Simulation summary

Mg3Co4Al8 (Fm-3m), neutral vacant Co site, at the Co-rich extreme / DFT (r2SCAN) / formation energy E_f -1.69 eV
PdTi2O6 (P4_2/mnm), neutral vacant O site, at the O-rich extreme / DFT (r2SCAN) / formation energy E_f 1.76 eV
CaMgBiI (P-3m1), neutral vacant I site, at the I-rich extreme / r²SCAN+rVV10 / formation energy E_f 3.68 eV
Ag2CoGeO4 (Pc), neutral vacant O site, at the O-rich extreme / r²SCAN+U / formation energy E_f 2.80 eV
Ba2SrLa2Cu2Ti3O15 (Pma2), neutral vacant O site, at the O-rich extreme / r²SCAN+U / formation energy E_f 0.76 eV
Y3Ni2RhSb3 (Pnma), neutral vacant Y site, at the Y-rich extreme / DFT (r2SCAN) / formation energy E_f 2.95 eV
Pd6Zn2B (I4/m), neutral vacant Zn site, at the Zn-rich extreme / DFT (r2SCAN) / formation energy E_f 2.33 eV
Ag2HgSnTe4 (I-42m), neutral vacant Hg site, at the Hg-rich extreme / r²SCAN+rVV10 / formation energy E_f 1.16 eV
Li2B3C2N (Cmcm), neutral N vacancy, N-rich / DFT (r2SCAN) / formation energy E_f 6.13 eV
Na4Li3Ag2Mg3Te8 (P1), neutral vacant Na site, at the Na-rich extreme / DFT (r2SCAN) / formation energy E_f 2.80 eV
Hg5Cd5Te2S8 (P2_1), neutral vacant Cd site, at the Cd-rich extreme / r²SCAN+rVV10 / formation energy E_f 3.13 eV
Li3TaPd3S4 (P-43m), neutral S vacancy, S-rich / DFT (r2SCAN) / formation energy E_f 2.46 eV
PdTi39N40 (I4), neutral N vacancy, N-rich / DFT (r2SCAN) / formation energy E_f 0.47 eV
Ni4GeSi (P-6m2), neutral vacant Ni site, at the Ni-rich extreme / DFT (r2SCAN) / formation energy E_f -0.23 eV
K4Zn4H6Te3 (Cmc2_1), neutral vacant Zn site, at the Zn-rich extreme / r²SCAN+rVV10 / formation energy E_f 0.12 eV
Sr2MgGeTe (P6_3/mmc), neutral vacant Te site, at the Te-rich extreme / r²SCAN+rVV10 / formation energy E_f 4.38 eV
BiAuS2 (Pnma), neutral vacant S site, at the S-rich extreme / HSE06+D3 / formation energy E_f 1.25 eV
GeAs2O7 (P-1), neutral vacant O site, at the O-rich extreme / DFT (r2SCAN) / formation energy E_f 2.03 eV
Pt3In5 (I4/mmm), neutral vacant Pt site, at the Pt-rich extreme / DFT (r2SCAN) / formation energy E_f -0.30 eV
Ag3GeO4 (P-43n), neutral O vacancy, O-rich / DFT (r2SCAN) / formation energy E_f 2.07 eV
La2EuZnO5 (I4/mcm), neutral Zn vacancy, Zn-rich / DFT (r2SCAN) / formation energy E_f -1.10 eV
CuZn2AlSe4 (I-42m), neutral vacant Zn site, at the Zn-rich extreme / DFT (r2SCAN) / formation energy E_f 2.39 eV
LiBi3O8 (Cmmm), neutral Bi vacancy, Bi-rich / r²SCAN+rVV10 / formation energy E_f 7.36 eV
Sr2In2S3 (I2_13), neutral vacant S site, at the S-rich extreme / r²SCAN+rVV10 / formation energy E_f 3.26 eV
Al5C3N (P6_3mc), neutral vacant N site, at the N-rich extreme / DFT (r2SCAN) / formation energy E_f 5.18 eV
clinopyroxene ZnSiO3 (C2/c), neutral O vacancy, O-rich / DFT (r2SCAN) / formation energy E_f 5.21 eV
barium nickelate (R-3m), neutral vacant O site, at the O-rich extreme / r²SCAN+U / formation energy E_f 0.51 eV
Zr5N6 (C2/m), neutral vacant N site, at the N-rich extreme / DFT (r2SCAN) / formation energy E_f 3.69 eV
MnMoN2 (Pbcm), neutral vacant N site, at the N-rich extreme / DFT (r2SCAN) / formation energy E_f 2.34 eV
Sr9Bi2Te6 (Cmc2_1), neutral vacant Te site, at the Te-rich extreme / r²SCAN+rVV10 / formation energy E_f 4.54 eV
Sr5Te2S3 (R-3m), neutral vacant S site, at the S-rich extreme / r²SCAN+rVV10 / formation energy E_f 5.36 eV
Pb3BiIr4O14 (Pmma), neutral vacant O site, at the O-rich extreme / DFT (r2SCAN) / formation energy E_f 0.16 eV